According to RPBE at r2SCAN's lattice, Si on Ga's site next to Zn on Ga's site in InGaZnO4 (P2/m) (Ga and Zn ordered in rows, charge 0, C1 symmetry) has an average Si–O bond length over 4 bonds to the defect Si of 1.668 Å.